formula	space group	case	theory	remark	result
C adatom on Co/Si-terminated CoSi2(110)	-	-	rev-vdW-DF2	-	net Bader charge on the adsorbate -1.98 e; work function change on adsorption (one adsorbate per 1.21 nm²) 0.03 eV; highest harmonic wavenumber of the adsorbate 806 cm-1
Ge(100)-2×1 saturated with one OH and one H per dimer (OH groups aligned on one side of the row)	-	gain peak (mostly the symmetric C-H stretch of CH3 bonded to Si) in the infrared difference spectrum (after less before, reacting groups only, field normal to the surface, 20 cm-1 line width) of the step O-H* + SiMe3(NMe2) → O-SiMe3* + HNMe2, 1.3 nm² surface cell	r2SCAN+rVV10	not checked against measurements; this method's intensities are noisy on Si and Ge, and weak ones by twofold or more; the product may have lower forms	infrared intensity gained (per cell, as that of one line of the same height) 1.0 km/mol
c-C(CHCH)CHCHCHCH/Rh(111)	-	-	rev-vdW-DF2	this method missed its lab check	formation energy (against CH4(g) and H2(g)) 5.53 eV
2H-MoS2	P63/mmc	N on S's site next to Nb on Mo's site, 2H polytype, at the measured lattice, charge 0, Cs symmetry, local vibrational mode: the 3rd highest of 4	r2SCAN meta-GGA	-	harmonic wavenumber 550 cm-1; harmonic wavenumber (¹⁵N in place of ¹⁴N at the defect's N) 532 cm-1
reaction Nb(SH)5(g) + e⁻ → Nb(SH)4⁺(g) + SH(g) + 2e⁻	-	-	PBE0-D3(BJ)//ωB97X-D3(BJ)	not checked against measurements	thermochemical threshold energy at 0 K 9.33 eV
AlMe2Cl adsorbed on α-cristobalite SiO2(101) with 4.9 Si-CH3 per nm²	-	coverage 0.61 per nm², intact	rev-vdW-DF2//r2SCAN+rVV10	not checked against measurements	adsorption energy (against half a free [AlMe2Cl]2 molecule) 0.37 eV
subsurface O_i in RuAl(100) (Al termination)	-	1.4 × 10¹⁴ O atoms/cm², most stable position in the 2.15–4.3 Å depth range	r2SCAN+rVV10 on rescaled rev-vdW-DF2 geometries	the same calculation in rev-vdW-DF2 missed its lab check on pure metals	absorption energy (O taken from gaseous H2O minus H2, negative if exothermic) 1.46 eV; energy relative to O on the surface 2.61 eV
bare Mo(110)	-	ordered monolayer of the thiol C11H24OS (R-SH → RS* + ½ H2, R = 11-hydroxyundecyl), 3.58 molecules per nm², 1 per cell	optB88-vdW on rev-vdW-DF2 geometries	this kind of calculation missed its lab check; such changes were mostly too negative; noisy by about 0.05 eV	change in work function on coating -1.34 eV
amorphous InGaZnO_x (In/Ga/Zn molar ratio 3/1/2)	-	In atom (bonded to 6 O; 3.69 Å from the defect) at an O vacancy holding one H (charge +1; as H on metal; the missing O was bonded to 2 In, 1 Ga and 1 Zn; nearest metals Zn at 1.8 Å, In at 2.0 Å, In at 2.1 Å, Ga at 2.8 Å and Ga at 3.5 Å)	r2SCAN meta-GGA	not checked against measurements; a learned potential made the glass; without the cell's charged background, about 0.2 eV higher per unit of positive charge; with the core hole its sign may differ	initial-state In 1s binding-energy shift (relative to its element's mean in the defect-free film) 0.01 eV; initial-state In 1s binding-energy shift (relative to the same atom without the defect) -0.15 eV
O–Ir pair (neutral atoms, isolated)	-	lowest state found, E(AB) − E(A) − E(B)	scalar-relativistic CCSD(T)	not checked against measurements; lacks spin-orbit coupling, which matters here	interaction energy (0.8 Å apart) 151.0 eV; interaction energy (0.9 Å apart) 84.84 eV; interaction energy (1 Å apart) 47.06 eV; interaction energy (1.1 Å apart) 24.61 eV; interaction energy (1.2 Å apart) 11.07 eV; interaction energy (1.3 Å apart) 3.079 eV
Si-terminated NbSi2(10-12) with an adlayer of SiH3	-	supercell area of 1.53 nm²	rev-vdW-DF2	-	work function (0.7 per nm²) 4.88 eV; mean Bader charge per adsorbate (0.7 per nm²) -0.43 e; work function (2.6 per nm²) 4.50 eV; mean Bader charge per adsorbate (2.6 per nm²) -0.25 e; work function (3.9 per nm²) 4.33 eV; mean Bader charge per adsorbate (3.9 per nm²) -0.24 e
dissociative electron attachment to gas-phase SeO2(OH) yielding O⁻ and SeO(OH)	-	-	r2SCAN-D4//ωB97X-D3(BJ)	not checked against measurements	thermochemical threshold energy at 0 K 1.29 eV